DFT results

Compound	Space group	System	Functional	Remark	Result
Tl2SrPb2Se4	C2/m	-	r2SCAN0	-	calculated band-gap energy 2.1 eV
BaCaGa4O8	Imm2	under 10 GPa	DFT-r2SCAN	without LO-TO splitting	ω_max(Γ) 822 cm^-1
Ag3Mg2Sc2	R-3m	-	DFT-HSE06	doubtful: it includes the strain energy of another functional's geometry	ΔH_f -0.2 eV per atom
AlSr2Zn	R3m	-	DFT-r2SCAN	-	ΔH_f -0.2 eV per atom